Calculated properties

Task: estimate the r²SCAN result for La3Ni2B2N3 in I4/mmm.
Answer: density 7.06 g/cc, decomposition energy (negative if stable) 14 meV atom⁻¹, atomization energy per atom 5.93 eV per atom and DOS at the Fermi level 0.35 per eV per atom
In the lab, it shows a density of 6.942 g/cm³ (tetragonal, calculated from X-ray cell).

Task: estimate the r2SCAN+rVV10 result for Au2SbSe3 in P-3m1, trigonal.
Answer: density 9.68 g/cc, decomposition energy (negative if stable) 247 meV atom⁻¹, atomization energy per atom 3.01 eV per atom and DOS at the Fermi level 0.52 per eV per atom

Q: What does r²SCAN give for zinc sulphide in Pa-3, cubic?
A: The density is 4.46 g/cc and the atomization energy per atom is 3.04 eV per atom.
Experimentally, ZnS (phase not stated) has a cohesive energy of 3.18 eV per atom (heats of formation). Experimentally, ZnS (wurtzite, P63mc) has a density of 4.1 g/cm³ (synthetic).

Task: estimate the r2SCAN+rVV10 result for Sn2GeAs4 in P-42c, tetragonal.
Answer: density 5.56 g/cc, decomposition energy (negative if stable) 35 meV atom⁻¹ and atomization energy per atom 3.36 eV per atom

Q: What does r2SCAN+rVV10 give for AlSbSiO6 in Pnc2, orthorhombic?
A: The density is 5.52 g/cc, the decomposition energy (negative if stable) is 80 meV atom⁻¹ and the atomization energy per atom is 5.69 eV per atom.

Task: estimate the r2SCAN+U result for BaCoInO4 in P21/c, monoclinic.
Answer: density 6.77 g/cc and decomposition energy (negative if stable) 64 meV atom⁻¹

Q: What does r²SCAN give for LaGaWO6 in P21/c, monoclinic?
A: The density is 7.30 g/cc, the decomposition energy (negative if stable) is 35 meV atom⁻¹ and the atomization energy per atom is 6.27 eV per atom.

Q: What does r²SCAN give for Ta2NbO8 in P-1?
A: The density is 7.20 g/cc, the decomposition energy (negative if stable) is 97 meV atom⁻¹ and the atomization energy per atom is 6.89 eV per atom.

Task: estimate the r²SCAN result for full-Heusler Fe2TiGe in Fm-3m, cubic.
Answer: density 8.18 g/cc and atomization energy per atom 4.76 eV per atom

Task: estimate the r²SCAN result for MnAl5 in P-62m.
Answer: density 3.53 g/cc, decomposition energy (negative if stable) 62 meV atom⁻¹, atomization energy per atom 3.62 eV per atom and DOS at the Fermi level 0.41 per eV per atom

Q: What does r²SCAN give for ZrMn2GaGe in I4mm, tetragonal?
A: The density is 6.92 g/cc, the atomization energy per atom is 4.16 eV per atom and the DOS at the Fermi level is 0.502 per eV per atom.

Task: estimate the r²SCAN result for BaHgGe2O6 in P21/c, monoclinic.
Answer: density 6.10 g/cc, decomposition energy (negative if stable) 55 meV atom⁻¹ and atomization energy per atom 4.57 eV per atom